Simulation summary

polar orthorhombic (Pca21) Hf0.5Zr0.5O2 with Sc on 6.25% of the cation sites and compensating vacancies on 1.56% of the O sites, +2% biaxial strain relative to the polar phase's (111) plane, lowest-energy orientation for this phase, one Hf15Zr15Sc2O63 SQS cell
functional: r²SCAN+rVV10
average effective coordination number of Sc: 6.0
mean interatomic distance from Sc to its bonded neighbors: 2.142 Å
average effective coordination number of Hf: 6.6
mean interatomic distance from Hf to its bonded neighbors: 2.139 Å
average effective coordination number of Zr: 6.5
mean interatomic distance from Zr to its bonded neighbors: 2.149 Å

Sc-doped monoclinic ZrO2 (P21/c) with Sc on 6.25% of cation sites and charge-compensating vacancies on 1.56% of O sites, +3% biaxial strain relative to the polar phase's (111) plane, lowest-energy orientation for this phase, one Zr30Sc2O63 SQS cell
functional: r²SCAN+rVV10
average effective coordination number of Sc: 6.2
mean interatomic distance from Sc to its bonded neighbors: 2.135 Å
average effective coordination number of Zr: 6.6
mean interatomic distance from Zr to its bonded neighbors: 2.142 Å
average effective coordination number of O: 3.4
mean interatomic distance from O to its bonded neighbors: 2.140 Å

cubic zinc-blende Al0.67Sc0.33N with Hf substituted on 18.8% of the cation sites and 6.25% of the cation sites left vacant for charge compensation, cell and ions relaxed to zero stress, single Al20Sc16Hf9N48 SQS cell
functional: r²SCAN+rVV10
average effective coordination number of Sc: 3.9
mean interatomic distance from Sc to its bonded neighbors: 2.084 Å
average effective coordination number of Al: 4.0
mean interatomic distance from Al to its bonded neighbors: 1.915 Å
average effective coordination number of Hf: 4.1
mean interatomic distance from Hf to its bonded neighbors: 2.061 Å

tetragonal (P42/nmc) Hf0.5Zr0.5O2 with Sc on 6.25% of the cation sites and compensating vacancies on 1.56% of the O sites, stress-free, one quasi-random Hf15Zr15Sc2O63 cell
functional: r²SCAN+rVV10
average effective coordination number of Sc: 6.4
mean interatomic distance from Sc to its bonded neighbors: 2.154 Å
average effective coordination number of Hf: 6.6
mean interatomic distance from Hf to its bonded neighbors: 2.136 Å
average effective coordination number of Zr: 6.8
mean interatomic distance from Zr to its bonded neighbors: 2.160 Å

AlN constrained to the flat-layered hexagonal structure with Sc (33.3% of total cations) segregated to every second cation layer along [0001], Al32Sc16N48 cell at its equilibrium lattice parameters
functional: r²SCAN+rVV10
average effective coordination number of Sc: 4.9
mean interatomic distance from Sc to its bonded neighbors: 2.074 Å
average effective coordination number of Al: 4.7
mean interatomic distance from Al to its bonded neighbors: 2.004 Å
average effective coordination number of N: 4.7
mean interatomic distance from N to its bonded neighbors: 2.024 Å

Sc-doped tetragonal (P42/nmc) ZrO2 with Sc on 18.8% of cation sites and compensating vacancies on 4.69% of O sites, cell and ions relaxed to zero stress, single Zr26Sc6O61 SQS cell
functional: r²SCAN+rVV10
average effective coordination number of Sc: 6.7
mean interatomic distance from Sc to its bonded neighbors: 2.161 Å
average effective coordination number of Zr: 7.0
mean interatomic distance from Zr to its bonded neighbors: 2.161 Å
average effective coordination number of O: 3.7
mean interatomic distance from O to its bonded neighbors: 2.163 Å

monoclinic P21/c HfO2 co-doped with Sc (12.5%) and Nb (12.5%) on the cation sublattice, cell and ions relaxed to zero stress, single Hf24Sc4Nb4O64 SQS cell
functional: r²SCAN+rVV10
average effective coordination number of Sc: 6.4
mean interatomic distance from Sc to its bonded neighbors: 2.137 Å
average effective coordination number of Hf: 6.7
mean interatomic distance from Hf to its bonded neighbors: 2.122 Å
average effective coordination number of Nb: 6.5
mean interatomic distance from Nb to its bonded neighbors: 2.039 Å

monoclinic (P21/c) HfO2 with Sc on 6.25% of the cation sites and compensating vacancies on 1.56% of the O sites, clamped to the polar phase's (001) plane at +1% biaxial strain, in its own lowest orientation, one quasi-random Hf30Sc2O63 cell
functional: r²SCAN+rVV10
average effective coordination number of Sc: 6.2
mean interatomic distance from Sc to its bonded neighbors: 2.135 Å
average effective coordination number of Hf: 6.7
mean interatomic distance from Hf to its bonded neighbors: 2.130 Å
average effective coordination number of O: 3.4
mean interatomic distance from O to its bonded neighbors: 2.131 Å